DFT results

[r2SCAN] 4H-SiC, complex of an interstitial fluorine atom and silicon-site aluminum, Si(h) site, total magnetization 0 μ_B (q = 0) and 1 μ_B (q = -1), metastable structure at q = 0 (remark: a lower electronic state was found; one charge is never the lowest (negative U); the carrier changes its orbital on the way; one vibration describes it poorly; from an extrapolated curve; such barriers missed their lab check, and real ones can be far lower): classical electron-capture energy barrier from the crossing of the configuration-coordinate curves, initial charge 0 = 0.97 eV
[HISS] wurtzite GaN (P63mc), Zn on Ga's site next to a vacancy of Ga, net spin 0 μB at charge 0 and 1 μB at charge -1, in a metastable form at charge -1 (remark: the same atoms are lower as another defect; such barriers missed their lab check, and real ones can be far lower): classical electron-capture energy barrier from the crossing of the configuration-coordinate curves, initial charge 0 = 0.09 eV, E_b (Marcus), electron capture, q = 0 = 0.07 eV, Marcus-theory energy barrier to hole capture, initial charge -1 = 0.38 eV
[DD-r2SCAN] zincblende GaAs, gallium-site silver, spin magnetic moments of 2 and 1 μB in charge states 0 and -1, respectively (remark: the carrier changes its orbital on the way; from an extrapolated curve; such barriers missed their lab check, and real ones can be far lower): classical electron-capture energy barrier from the crossing of the configuration-coordinate curves, initial charge 0 = 2.19 eV, classical thermal barrier for hole capture from the 1D configuration-coordinate model, starting charge state -1 = 0.28 eV
[HSE06] diamond-cubic Ge, complex of a substitutional sulfur impurity and a substitutional bismuth impurity, spin magnetic moments of 0 and 1 μB in charge states +1 and 0, respectively (remark: it has rearranged away from the named sites; one charge is never the lowest (negative U); the carrier changes its orbital on the way; from an extrapolated curve; such barriers missed their lab check, and real ones can be far lower): classical electron-capture energy barrier from the crossing of the configuration-coordinate curves, initial charge +1 = 0.02 eV, E_b (Marcus), electron capture, q = +1 = 0.03 eV, classical thermal barrier for hole capture from the 1D configuration-coordinate model, starting charge state 0 = 0.09 eV, Marcus-theory energy barrier to hole capture, initial charge 0 = 0.18 eV
[HISS] alpha-quartz SiO2, complex of an oxygen monovacancy and silicon-site carbon, spin magnetic moments of 0 and 1 μB in charge states 0 and -1, respectively, metastable in charge state 0 (remark: it has rearranged away from the named sites; such barriers missed their lab check, and real ones can be far lower): classical electron-capture energy barrier from the crossing of the configuration-coordinate curves, initial charge 0 = 0.30 eV, E_b (Marcus), electron capture, q = 0 = 0.30 eV
[r2SCAN] beta-Ga2O3 (C2/m, No. 12), complex of an oxygen monovacancy and oxygen-site nitrogen, at O sites with 3 Ga neighbors (average 1.91 Å) and 4 Ga neighbors (average 2.01 Å), spin moment 1 μB in the 0 charge state and 0 μB in the -1 charge state, with the -1 charge state in a metastable structure (remark: one charge is never the lowest (negative U); the host also self-traps holes; such barriers missed their lab check, and real ones can be far lower): classical thermal barrier for hole capture from the 1D configuration-coordinate model, starting charge state -1 = 0.46 eV, Marcus-theory energy barrier to hole capture, initial charge -1 = 0.43 eV
[HISS] HfZrO4 (Pc, No. 7), oxygen-site sulfur, O site, CN = 2 Hf + 1 Zr, ⟨d⟩ = 2.11 Å, M = 0 μB (q = +4) and 1 μB (q = +3), metastable geometry for q = +4 (remark: it has rearranged away from the named sites; one charge is never the lowest (negative U); such barriers missed their lab check, and real ones can be far lower): classical electron-capture energy barrier from the crossing of the configuration-coordinate curves, initial charge +4 = 1.64 eV, E_b (Marcus), electron capture, q = +4 = 0.37 eV
[DD-r2SCAN] monoclinic HfO2 (P21/c, No. 14), complex of an oxygen monovacancy and hafnium-site barium, 3-coordinate O site, mean O–Hf bond length 2.08 Å, spin-only moments 1 μB (charge -1) and 0 μB (charge -2) (remark: such barriers missed their lab check, and real ones can be far lower): classical electron-capture energy barrier from the crossing of the configuration-coordinate curves, initial charge -1 = 0.00 eV, E_b (Marcus), electron capture, q = -1 = 0.00 eV
[r2SCAN] InGaZnO4 (P2/m, No. 10), complex of indium-site tungsten and indium-site hafnium, ordered cation arrangement, In site with 6 O at 2.19 Å average plus In site with 6 O at 2.19 Å average, magnetization 1 μB in charge state +3, 2 μB in charge state +2, metastable geometry in charge state +2 (remark: the pair isn't bound at some charges; from an extrapolated curve; such barriers missed their lab check, and real ones can be far lower): classical electron-capture energy barrier from the crossing of the configuration-coordinate curves, initial charge +3 = 0.16 eV, E_b (Marcus), electron capture, q = +3 = 0.14 eV, Marcus-theory energy barrier to hole capture, initial charge +2 = 0.21 eV